Simulation summary

A (10$\bar{1}$0) slab of Al$_6$Cu$_3$Sr$_2$ (thickness t ≈ 13 Å (ordered-cell indices)) was studied in MGGAC, where its N(E) within ~0.2 eV of E$_F$ equals 0.304 states/eV per atom. hexagonal HfBaAs$_2$ in P6$_3$/mmc was studied in HSE, where its N(E) within ~0.2 eV of E$_F$ equals 0.105 states/eV per atom.